{"formula": "Mn2B", "sg": "I4/mcm", "case": "at 2 GPa", "xc": "r2SCAN", "lattice constant a [Å]": 5.012, "lattice constant c [Å]": 4.063, "density [g/cm³]": 7.852, "mean distance to the nearest neighbour [Å]": 2.106, "shortest distance from B to its first shell of neighbours [Å]": 2.032, "longest distance from B to its first shell of neighbours [Å]": 2.143, "measured": "Mn2B (CuAl2 type (C16), I4/mcm) at ambient pressure: a = 5.15, c = 4.21 Å; Mn2B (CuAl2 type, I4/mcm) at ambient pressure: density = 7.2 g/cm³ (directly measured, not X-ray, direct density measurement)"}